Cs2KMoBr6 (Fm-3m) by r2SCAN+U+rVV10 -> nearest-neighbour Mo–Br distance 2.61 Å, nearest-neighbour K–Br distance 3.05 Å, nearest-neighbour Cs–Br distance 4.00 Å